| formula | symmetry | case | method | mean atomic volume [Å3/atom] |
|---|---|---|---|---|
| Ti3Co2Cu2 | I4/mmm | at 3 GPa | EAM (force field) | 14 |
| rhombohedral intermetallic PtAl | R3̄m, rhombohedral | - | DFT-r2SCAN | 15 |